{"formula": "dried a-SiO2 substrate with strained Si exposed at the surface and free OH at 1.4 groups/nm²", "case": "reaction O-H* + Hf(NMe2)4 → O-Hf(NMe2)3* + HNMe2 (Hf(NMe2)4 = tetrakis(dimethylamido)hafnium) at a full inhibitor layer of aniline (bound by aniline → C6H6N* + H*; 1.4 per nm²), in-plane cell area 1.45 nm²", "xc": "HSE06-D3(BJ)//r²SCAN+rVV10", "remark": "not checked against measurements; from a constrained structure, not a true saddle; one patch of a glass that a learned potential made; the slab has a lower form", "transition-state energy relative to the separated reactants [eV]": -1.16, "surface reaction barrier starting from the adsorbed state [eV]": 0.68}
{"formula": "bare Cu(111)", "case": "(1-ethyl-1,4-cyclohexadiene)(ethylbenzene)ruthenium adsorbed on a full inhibitor layer of butanethiol (bound by BuSH → C4H9S* + ½ H2; 6.1 per nm²), 1.48 nm² cell", "xc": "optB88-vdW//r²SCAN+rVV10", "remark": "not checked against measurements", "molecular adsorption energy (negative if bound) [eV]": -0.85}
{"formula": "clean TiN(100)", "case": "H2 adsorbed on a full inhibitor layer of butyltrihydroxysilane (bound by Si(nBu)(OH)3 → SiC4H11O3* + ½ H2; 5.6 per nm²), in-plane cell area 1.78 nm²", "xc": "optB88-vdW//r²SCAN+rVV10", "remark": "r2SCAN+rVV10 missed its lab check on layers' densities and losses", "molecular adsorption energy (negative if bound) [eV]": -0.07}
{"formula": "a-HfO2 with an OH site density of 6.7 sites/nm²", "case": "reaction [C6H5O3P]H* + Hf(NMe2)4 → [C6H5O3P]Hf(NMe2)3* + HNMe2 (Hf(NMe2)4 = tetrakis(dimethylamido)hafnium) at a full inhibitor layer of phenylphosphonic acid (bound by PhPO3H2 + OH* → PC6H5O3* + H* + H2O; 3.3 per nm²), in-plane cell area 1.19 nm²", "xc": "r²SCAN+rVV10", "remark": "one patch of a glass that a learned potential made", "Bader charge on the reacting H atom in the transition state [e]": 0.59, "Bader charge on the reacting O atom in the transition state [e]": -1.47, "Bader charge on the reacting Hf atom in the transition state [e]": 2.40, "Bader charge on the reacting N atom in the transition state [e]": -1.26}